First-principles data

According to RPBE//rev-vdW-DF2, the dissociation of adsorbed WO2F2 into adsorbed WO2F and F on O-covered, Si-terminated tetragonal WSi2(112) (4.8 O nm⁻²) (lateral cell area: 1.24 nm²) (remark: the barrier may be too high, as the path starts above the reactants' lowest state; the saddle has no imaginary mode on a rigid slab; the surface itself rearranges; any barrier to entering the layer is left out) has an apparent activation barrier, referenced to the gas-phase reactant of -1.30 eV.
At the RPBE//rev-vdW-DF2 level, Zn(C2H5)2* → Zn(C2H5)* + C2H5* on Ir(111) precovered with 6.8 Cl atoms/nm² (lateral cell area: 1.03 nm²) (remark: the saddle is mainly another motion than the bond's breaking) shows an apparent activation barrier, referenced to the gas-phase reactant of 0.53 eV and an ETS(covered) − ETS(clean), both relative to the gas phase of 0.54 eV.
At the RPBE//rev-vdW-DF2 level, the reaction SiH3CH3* → SiH2CH3* + H* on Ni/Si-terminated NiSi(111) precovered with 2.6 PF3 per nm² (1.16 nm² cell) shows an apparent activation barrier, referenced to the gas-phase reactant of 1.04 eV and an ETS(covered) − ETS(clean), both relative to the gas phase of 0.57 eV.
According to rev-vdW-DF2, the reaction HI* → H* + I* on Rh(111) precovered with 3.0 CH2CHCH2 per nm² (1.01 nm² cell) (remark: this method missed its lab check on clean surfaces' barriers; any barrier to entering the layer is left out; the saddle is mainly another motion than the bond's breaking) has an apparent activation barrier, referenced to the gas-phase reactant of -0.51 eV.
At the RPBE//rev-vdW-DF2 level, the decomposition of surface-bound CH3OH to surface-bound CH3O and H on Ru(0001) with 2.9 coadsorbed PF3 per nm² (lateral cell area: 1.02 nm²) (remark: any barrier to entering the layer is left out) shows an apparent activation barrier, referenced to the gas-phase reactant of 0.85 eV.
At the optB88-vdW//rev-vdW-DF2 level, the reaction Mo((CH3)3CN)2(N(CH3)2)2* → Mo((CH3)3CN)2(N(CH3)2)* + N(CH3)2* on Mo(321) precovered with 3.0 N(CH3)2 per nm² (lateral cell area: 1.67 nm²) (remark: the same calculation in rev-vdW-DF2 missed its lab check on clean surfaces' barriers; any barrier to entering the layer is left out) shows an apparent activation barrier, referenced to the gas-phase reactant of 0.32 eV.
At the rev-vdW-DF2 level, the reaction SiHCl3* → SiHCl2* + Cl* on Si-terminated TaSi2(10-12) precovered with 7.9 CH3O per nm² (1.53 nm² cell) (remark: this method missed its lab check on clean surfaces' barriers; the layer has a lower arrangement that the search missed; the surface itself rearranges; counts from the reactant's rearranged layer; the top may be too high, as its layer is in a higher form than the reactant's; the search may have missed a lower arrangement of the layer; may include a further rebuilding of the surface; the barrier may be too low, as DFT didn't follow the whole path) shows an apparent activation barrier, referenced to the gas-phase reactant of 0.40 eV.
At the RPBE//rev-vdW-DF2 level, the decomposition of TiBr4* into TiBr3* and Br* over Si-terminated C54 TiSi2(111) with CH3 preadsorbed at 8.8 × 10¹⁴ cm⁻² (lateral cell area: 1.36 nm²) (remark: the surface itself rearranges; the layer rearranges into a higher form than its reference, and a lower one may exist; may include a further rebuilding of the surface) shows an apparent activation barrier, referenced to the gas-phase reactant of 2.49 eV.
According to r²SCAN+rVV10//rev-vdW-DF2, the reaction Al(EtCp)Cl2* → Al(EtCp)Cl* + Cl* on Al-terminated NiAl(100) (remark: the same calculation in rev-vdW-DF2 missed its lab check) has an apparent activation barrier, referenced to the gas-phase reactant of -2.98 eV.